Compound	Symmetry	Case	Functional	Relative energy taking the C2/m atomic ordering with 50% unlike-species pairs as zero [meV/atom]
Hf3CN2	C2/m	C2/m order with 44% unlike pairs	PET-OMat-S (machine-learned potential)	-2.012